{"formula": "exchange reaction GeCl4(g) + AlI3(g) → GeCl3I(g) + AlClI2(g)", "xc": "ωB97X-D3(BJ)", "d(Ge–I) of the new bond in the first product [Å]": 2.45, "Mayer bond order between the newly bonded Ge and I atoms in the first product": 1.11, "charge on Ge in the first product from Hirshfeld population analysis [e]": 0.36}
{"formula": "gaseous GeI", "case": "name: iodogermylidyne radical", "xc": "ωB97X-D3(BJ)", "r(Ge-I) [Å]": 2.496}